First-principles data

We ran r²SCAN on Ni 2p core-level photoemission in tetragonal La₄Ni₃O₁₀ (reference: NiAl, in space group 221) and found that its core-electron binding energy (CEBE) measured from the Fermi level is 852.80 eV, its core-level shift (CLS) is 0.00 eV, its ΔBE (initial-state contribution) is 0.89 eV and its final-state screening contribution to the chemical shift is -0.89 eV.
We ran r2SCAN + SOC on electron transport in PbSe [#186] (remark: The undoped crystal's own electrons and holes change the coefficient by 10 μV/K or more up to 10¹⁹ per cm³ at 300 K, up to 10¹⁹ at 600 K and up to 10²⁰ at 900 K, and the second set's often at heavier doping and lower temperature too. Those values hang on the gap, and on giving electrons and holes the same relaxation time. r2SCAN usually makes a gap too narrow. HSE06 gives these bands a gap of 0.11 eV) and found that its Seebeck coefficient (1e+18 cm⁻³ doping, 300 K) is -40 uV/K, its Seebeck coefficient (1e+19 cm⁻³ doping, 300 K) is -218 uV/K, its Seebeck coefficient (1e+20 cm⁻³ doping, 300 K) is -100 uV/K and its Seebeck coefficient (1e+21 cm⁻³ doping, 300 K) is -27 uV/K.
When WOF₃ [#19] is calculated with r2SCAN+U (remark: without LO-TO splitting), the highest optical phonon frequency at Γ is 920 1/cm.
We ran r²SCAN on SrCa₂WO₆ [#146] and found that its n (E ⊥ c) is 1.954 and its refractive index for light polarized along the c axis is 1.924.